Σ3 (112)[1-10] symmetric tilt grain boundary of CsCl-structured RuAl with C in interstitial sites, 1.15 solute atoms per nm² | DFT (r2SCAN) (remark: not checked against measurements) | segregation energy at the most favourable site relative to the corresponding bulk RuAl site, negative if bound: -1.39 eV